Computed values

a free-standing (0001) film of 7 cation layers cut from wurtzite (P63mc) GaN, 2×2 cell, with 3 × (OH⁻ added on the positive face and H⁺ added on the negative face), doped with 1 In for Ga per 35 Å² cell, dopants in the middle layers
functional: r2SCAN+rVV10
remark: not checked against measurements
solution energy (taking up wurtzite InN and giving off wurtzite GaN): 0.507 eV per In